Simulation summary

* Ag3NbPdPt in Pm, Amm2 configuration: SevenNet-0 (machine-learned potential) energy per atom referenced to the Pm atomic arrangement -2.286 meV per atom